DFT results

Rb<sub>2</sub>Ag<sub>2</sub>HfS<sub>4</sub> in No. 21; HISS; computed largest gap near E<sub>F</sub> 3.207 eV; computed electronic gap between occupied and empty levels 3.207 eV
Bi<sub>3</sub>SeS<sub>3</sub> in No. 11; PBEsol+D3(BJ) (remark: doubtful: it includes the strain energy of another functional's geometry); formation energy -0.35 eV per atom
Zr<sub>2</sub>FeAl<sub>3</sub> in No. 166, Ta<sub>Zr</sub>, on 1 of 8 sublattice sites; BEEF-vdW; density of states within about 0.4 eV of the Fermi energy 0.908 states/eV per atom; spin polarization near E<sub>F</sub> -5.91 %; total magnetic moment per cell 7.235 μ_B; max. atomic spin moment m<sub>s</sub> 2.021 μ_B
Pd<sub>9</sub>CuBi<sub>2</sub> in No. 123, Sb<sub>Bi</sub>, on 1 of 4 sublattice sites; MACE-MPA-0 (machine-learned potential); substitution energy -0.54 eV
α-vanadium(V) oxide in No. 59, P<sub>O</sub> (2-fold site), on 1 of 20 sublattice sites; HSE06; computed electronic gap between occupied and empty levels 0.750 eV; total magnetic moment per cell 3 μ_B; max. atomic spin moment m<sub>s</sub> 0.715 μ_B
LaPrRh<sub>6</sub>B<sub>4</sub> in No. 191; PBEsol; formation energy -0.70 eV per atom
BeZn<sub>3</sub>S<sub>4</sub> in No. 215; OFR2; atomic volume 18.0 Å³/atom
CdHg<sub>5</sub>S<sub>6</sub> in No. 1; r2SCAN+D3(BJ); a-axis lattice constant 4.215 Å; unit-cell parameter b 6.987 Å; c-axis length 10.20 Å
K<sub>2</sub>NaCrH<sub>6</sub> in No. 225, V<sub>H</sub> (q = 0), 30-atom cell, μ<sub>i</sub> = μ<sub>i</sub>(pure element); r2SCAN; E<sub>f</sub> 0.98 eV
(111)-oriented vacancy-ordered double perovskite cesium hafnium bromide surface in No. 225, film thickness 12.4 Å; HSE06; surface formation energy 0.05 J/m²
TiCu2 in Cmcm; HISS; computed energy band gap 0.00 eV
InGaAlN<sub>3</sub> in No. 9, Cd<sub>In</sub>, on 1 of 6 sublattice sites; HSEsol; computed largest gap near E<sub>F</sub> 2.261 eV; total magnetic moment per cell 1 μ_B; max. atomic spin moment m<sub>s</sub> 0.328 μ_B
IrNi<sub>3</sub>Ge<sub>2</sub> in No. 26, Si<sub>Ge</sub> (next to 4 Ir and 5 Ni), on 1 of 8 sublattice sites; r2SCAN; substitution energy -1.01 eV
InAlB<sub>2</sub>P<sub>4</sub> in No. 25, V<sub>P</sub> (q = 0) (site 1 of 3), 32 atoms per supercell; r2SCAN; total magnetic moment per cell 1 μ_B; max. atomic spin moment m<sub>s</sub> 0.176 μ_B
Ag2TcI6 in R-3, sheet, 2 layers; vdW-DF3-opt1; work function 5.58 eV
Mo<sub>5</sub>S<sub>7</sub>SeTe<sub>2</sub> in No. 8; rVV10; electron band mass 0.72 m0
Ti6CuGa2 in P-62m, (10-10) surface, 6.3 Å film; HSE06; density of states within about 0.2 eV of the Fermi energy 0.755 states/eV per atom
Ir<sub>5</sub>Sn<sub>7</sub> in No. 107, Al<sub>Sn</sub> (site 2 of 3), on 1 of 21 sublattice sites; PBEsol; density of states within about 0.4 eV of the Fermi energy 0.397 states/eV per atom
K2ScTlI6 in R3, Te substituting for I (site 2 of 2), 1 in 24; HSE06; substitution energy 1.98 eV
FeSi2 in P42/mnm; PET-OMat-S (machine-learned potential); elastic stiffness c44 62.56 GPa; Poisson's ratio (Voigt–Reuss–Hill average) 0.310
(001)-oriented YNi<sub>2</sub>Zn surface in No. 51, film thickness 6.5 Å; r2SCAN+rVV10; density of states within about 0.2 eV of the Fermi energy 0.590 states/eV per atom
Y<sub>8</sub>C<sub>3</sub>NSe<sub>4</sub> in No. 166, Zr<sub>Y</sub> (next to 2 C and 1 N), with 3.12% zirconium; r2SCAN; a-axis lattice constant 7.472 Å; c-axis length 19.58 Å; avg. dopant–NN distance (3 neighbors) 2.289 Å; lattice volume change on a per-atom basis -0.528 %
ZrAuGe<sub>2</sub> in No. 129, Si<sub>Ge</sub> (next to 4 Ge and 4 Zr), on 1 of 16 sublattice sites; r2SCAN; density of states within about 0.4 eV of the Fermi energy 0.416 states/eV per atom
CaV<sub>2</sub>O<sub>6</sub> (calcium metavanadate) in No. 12, Re<sub>V</sub>, with 25% rhenium; DD-RSH-CAM (remark: doubtful); computed largest gap near E<sub>F</sub> 2.980 eV